Simulation summary

According to DFT (PBEsol), AuCoFe [Pmm2, orthorhombic] has a formation energy of 0.2 eV per atom.